With HSE06@PBE, we obtain for ordered Mg0.5Zn0.5O [#31] a calculated E_g of 3.53 eV. When Mg0.5Zn0.5O (alloy) is measured, the band gap is 4.5 eV (film, metastable solid solution).

With DFT-PBEsol, we obtain for Ge5Si [#156] a unit cell dimension a of 3.989 Å, a lattice constant c of 9.770 Å, a theoretical density of 4.825 g/cm^3 and a mean nearest-neighbor separation of 2.431 Å.

With DFT-PBE, we obtain for carbon [#227] (remark: without LO-TO splitting) a highest phonon wavenumber at q = 0 (without LO–TO splitting) of 1291 cm⁻¹. Experimentally, it has a highest zone-centre phonon of 1332 cm⁻¹ (diamond, single crystal, T2g, Raman).

With DFT-PBEsol, we obtain for GaTiTaO6 [P42nm] (at 5 GPa) a volume per atom of 10.5 Å³/atom.

With PBE+D3(BJ), we obtain for ordered SnS0.5Se1.5 [#156] (external pressure of 3 GPa) a volume per atom of 22.9 Å³/atom.

Calculations on W3MoS4Se4 [Cm] (+4.5% shear strain between [001] and [010]) with r2SCAN+rVV10 yield a calculated E_g of 0.86 eV.

With r2SCAN+D3(BJ), we obtain for TaW3S7Te [Cm] a density of states N(E) averaged over approximately E_F ± 0.4 eV of 0.225 states/eV per atom.

With DFT-PBE, we obtain for ordered Sc0.8In0.2N [#166] (-3% (0001) biaxial strain) (remark: doubtful) an energy relative to the unstrained structure of 32.37 meV per atom.

Calculations on LiNbO3-type zinc metagermanate with GLLB-SC yield a hole conductivity effective mass (directional harmonic mean) of 3.155 m_e.

Calculations on Ti2V2Si3Hf [#6] with PBE+SOC yield a calculated E_g of 0.00 eV.

Calculations on PbCaRu2O6 [#121] with DFT-r2SCAN yield a volume per atom of 12.0 Å³/atom.

Calculations on MgCdGe2O4 [#6] with DFT-r2SCAN (remark: doubtful) yield a hole conductivity effective mass (directional harmonic mean) of 2.373 m_e.